Calculated properties

According to AM05, an In atom occupying a Sn lattice site (In_Sn) in sodium tin bromide Na2SnBr4 (space group Cmmm, orthorhombic) (1 in 4) has a ΔE_sub of 0.49 eV.

At the r2SCAN+SOC level, Na substituting for Sr in SrRuIr2Ga4 (space group R-3m) (1 in 4) (remark: doubtful: it includes the strain energy of another functional's geometry) shows a ΔE_sub of 1.60 eV.

At the r2SCAN+D3(BJ)-ATM level, Ag substituting for Rh in RhPdCuIn (space group F-43m) (1 in 8) (remark: doubtful) shows a ΔE_sub of 0.78 eV.

At the DFT-PBEsol level, a Hf atom occupying a Nb lattice site (Hf_Nb) (next to 2 C and 4 N) in C2N2Nb3Ti (space group I4/mmm, tetragonal) (1 in 12) shows a ΔE_sub of -1.26 eV.

At the PET-OMAD-S (machine-learned potential) level, a B atom occupying a C lattice site (B_C) in CSi11 (space group P3m1, trigonal) (1 in 4) shows a ΔE_sub of -0.98 eV.

According to r2SCAN+rVV10, a La atom occupying an Y lattice site (La_Y) (site 2 of 2) in calcium yttrium zirconium oxide CaY2ZrO6 (space group R3, rhombohedral) (1 in 8) has a ΔE_sub of 0.48 eV.

According to r2SCAN+D3(BJ), a Ca atom occupying a Rb lattice site (Ca_Rb) in cesium rubidium magnesium bromide CsRb2MgBr5 (space group Immm, orthorhombic) (1 in 8) (remark: doubtful) has a ΔE_sub of 1.66 eV.

According to PET-MAD-S 1.6 (machine-learned potential), an As atom occupying a Te lattice site (As_Te) (site 3 of 3) in ordered PbSe0.5Te0.5 (space group Pm, monoclinic) (1 in 6) has a ΔE_sub of 0.83 eV.